First-principles data

According to HSE, BeCd₂SeTe₂ (100) [I4̄m2, tetragonal] (10.6 Å film) has a VBM depth below vacuum of 5.6 eV.
Measurements on AgCl (Fm-3m) find an ionisation energy of 6 eV (photoemission threshold). At the r²SCAN level, rock-salt silver chloride (001) (8.2 Å film) shows a VBM depth below vacuum of 5.7 eV.
At the GGA-PBEsol level, BaBiS₂F (100) [P4/nmm, tetragonal] (8.4 Å film) shows a VBM depth below vacuum of 5.1 eV.
At the PBE0@PBE level, a slab model of the (001) surface of zirconium dioxide (about 8 Å thick) shows a VBM depth below vacuum of 8.8 eV.
According to HSEsol, CdIn₄Sb₄S (112̄0) [R3m, rhombohedral] (9.1 Å film) has a VBM depth below vacuum of 5.1 eV.
According to r²SCAN, SrNbNO₂ (100) [I4cm, tetragonal] (11.1 Å film) has a VBM depth below vacuum of 5.1 eV.
At the GGA-PBEsol level, a neutral Se-on-Hf antisite defect (next to 2 S and 4 Se) in a sheet of HfSSe (36-atom cell) shows a VBM depth below vacuum of 5.9 eV.
According to HSE, Pb₃Sn₂S₂Te₃ (010) [Cm, monoclinic] (4.4 Å film) has a VBM depth below vacuum of 5.0 eV.
According to rVV10, a two-dimensional crystal of SnPt₂S₂Se₄ [C2/m, monoclinic] (2 layers) has a VBM depth below vacuum of 5.7 eV.
At the GGA-PBEsol level, MgCdS₂ (010) [Pmc2₁, orthorhombic] (21.1 Å film) shows a VBM depth below vacuum of 6.4 eV.
At the DFT-LDA level, In₄AlP₅ (100) [I4̄m2, tetragonal] (6.1 Å film) shows a VBM depth below vacuum of 5.3 eV.
At the HSE level, MgHg₂Zn₂Te₅ (100) [Imm2, orthorhombic] (4.4 Å film) shows a VBM depth below vacuum of 5.5 eV.
At the GGA-PBEsol level, the (100) surface of BaMgAsF [P4/nmm] (13.1 Å film) shows a VBM depth below vacuum of 3.8 eV.
At the r²SCAN level, the (100) surface of AgZn2AlSe4 [I-42m] (5.8 Å film) shows a VBM depth below vacuum of 5.9 eV.
At the optPBE-vdW level, the (11-20) surface of AuGaS2 [R-3m] (5.4 Å film) (remark: doubtful: the cell's symmetry or starting geometry may have kept it from a lower structure) shows a VBM depth below vacuum of 6.1 eV.
At the r²SCAN level, CsHO (100) [Pnma, orthorhombic] (8.8 Å film) shows a VBM depth below vacuum of 3.8 eV.